DFT results

the gas-phase reaction AlMeCl2(NMe3) → AlMeCl2 + NMe3 by a collision-limit estimate on PBE0-D3(BJ) (remark: not checked against measurements) → log10(k∞,max/s⁻¹) at 200 °C 1.9, log10(k∞,max/s⁻¹) at 300 °C 4.8, log10(k∞,max/s⁻¹) at 400 °C 6.8
amorphous Si3N4, surface groups: 4.3 NH2/nm² + 4.3 NH/nm², Mo(C6H6)2 adsorbed on a full inhibitor layer of acetic acid (bound by AcOH + NH2* → C2H3O2* + NH3; 4.3 per nm²), 1.16 nm² periodic slab model by HSE06-D3(BJ)//r2SCAN+rVV10 (remark: not checked against measurements; a structure isn't fully relaxed; one patch of a glass that a learned potential made; the slab has a lower form) → molecular E_ads, negative for exothermic adsorption -0.76 eV
SiI adsorbed on Si-terminated PtSi(011) (axes b < a < c) by rev-vdW-DF2 (remark: some starts fell apart, so it may be short-lived) → adsorbate net charge from Bader charge analysis 0.42 e, work function shift on adsorption at 1 adsorbate per 1.58 nm² -0.02 eV, wavenumber of the stiffest harmonic adsorbate mode 387 cm⁻¹
cubic ruthenium aluminide in Pm-3m, no. 221, sulfur diffusing interstitially, at 1 bar S2, assuming a dilute solution and no compound formation by RPBE + harmonic transition-state theory on rescaled r2SCAN geometries and vibrations (remark: not checked against measurements) → common logarithm of the permeability coefficient in atoms per metre per second at 100 °C -29.5, common logarithm of the permeability coefficient in atoms per metre per second at 400 °C -8.4, common logarithm of the permeability coefficient in atoms per metre per second at 800 °C 1.4
aqueous cleavage of the Si-O bond of SiF2-O in the ring SiF2O(SiH2O)4 (a cluster model of SiO2) by HF2⁻, associative pathway, 3 additional explicit waters, etchant concentration 1 mol/L by LC-ωPBE-D3(BJ)/SMD//B3LYP-D4 (remark: this method missed its lab check; in ωB97M-V/SMD it lies below a neighboring minimum, so is no barrier from that side) → Gibbs energy ΔG of transition state 3 (hydrogen transfer step) with respect to infinitely separated reactants at 25 °C -6.3 kJ/mol
HfO2(001) (monoclinic, hydroxylated, bridging OH at 7.6 nm⁻²), surface Hf atom (bonded to 6 O, and to O of the adsorbate; 1.1 Å below the adsorbate-free surface's top heavy atom) beside the adsorbed product of the step O-Hf(NEtMe)3* + H2O → O-Hf(NEtMe)2(OH)* + HNEtMe (earlier: Hf(NEtMe)4 binds at O-H and loses NEtMe as HNEtMe), θ = 0.95 nm⁻² by r2SCAN on r2SCAN+rVV10 geometries (remark: the product may have lower forms) → ground-state Bader charge of Hf 2.65 e, atoms-in-molecules (AIM) charge on Hf with the core vacancy present and its charge counted 2.80 e
gas-phase dissociative ionization e⁻ + Ir(allyl)(CO) → Ir(allyl) + CO⁺ + 2 e⁻ by PBE0-D3(BJ)//ωB97X-D3(BJ) (remark: not checked against measurements) → 0 K thermochemical limit for the reaction 16.75 eV
gas-phase dissociative ionization e⁻ + MoCp2Cl → MoCpCl + Cp⁺ + 2 e⁻ by PBE0-D3(BJ)//ωB97X-D3(BJ) (remark: not checked against measurements) → 0 K thermochemical limit for the reaction 11.74 eV
clean Si(100)-p(2×2) surface with asymmetric dimers, Hf atom (bonded to 4 I, and to 2 Si of the surface) of intact adsorbed HfI4, θ = 0.85 nm⁻² by r2SCAN ΔSCF on r2SCAN+rVV10 geometries (remark: not checked against measurements; less sure, as electrons probably drifted into a level that the hole pulls down; less sure for a transition metal in a compound) → XPS chemical shift of Hf 4f7/2 vs. Hf bonded to 4 I in HfI4(g) -2.34 eV, screening term in ΔE_B(Hf 4f7/2) relative to Hf bound to 4 I in HfI4(g) -1.96 eV
dissociative electron capture by gaseous ZnCl2 to give ZnCl⁻ and atomic chlorine by CCSD(T)//ωB97X-D3(BJ) (remark: not checked against measurements) → 0 K thermochemical limit for the reaction 2.32 eV
pristine W(110), C atom (in C4F3; bonded to F and C, and to 3 W of the surface) of reacted hexafluorobutadiene (split into 3 × F (on W) and C4F3 (on W)), θ = 0.88 nm⁻² by RPBE ΔSCF on r2SCAN+rVV10 geometries (remark: its lab check passed, but had no case like this; other products may be lower) → BE(C 1s) relative to the Fermi edge with single-line experimental calibration 285.68 eV
TiCl4 adsorbed on bare Ge(111), with adatoms and rest atoms (2×2), coverage 0.60 per nm², intact by RPBE-D3//r2SCAN+rVV10 (remark: the same calculation in r2SCAN+rVV10 missed its lab check; at best metastable, as a reacted form is lower in r2SCAN+rVV10) → ΔE_ads (negative means binding) -0.71 eV
gaseous CoCp(CO)(NH3), name: ammine(carbonyl)(cyclopentadienyl)cobalt by binary-encounter-Bethe (BEB) theory on Hartree-Fock orbitals with an ωB97M-V threshold (remark: not checked against measurements; Hartree-Fock's electronic state may differ from DFT's; a ground state's spin is unsure) → maximum total EI cross section 19.3 Å², E(σ_max) for electron-impact ionization 82 eV
gaseous AlMe(OMe)⁺, singlet, cation of: methoxo(methyl)aluminium by ωB97X-D3(BJ) → zero point energy (ZPE) 2.148 eV
2H-MoS2 in P63/mmc, Pd on Mo's site by r2SCAN+rVV10 with HSE06 band edges (remark: less sure for a partly filled d or f shell) → E(1+/0) - E_VBM 0.14 eV, E_CBM - E(1+/0) 1.34 eV
cubic aluminum in Fm-3m, no. 225, (111)[11-2] shear loading, all other σ_ij = 0 by DFT-r2SCAN (remark: past the first instability in r2SCAN) → lowest phonon frequency at 17.5% shear strain (small-supercell wavevectors, translational modes excluded, negative if imaginary) -1.65 THz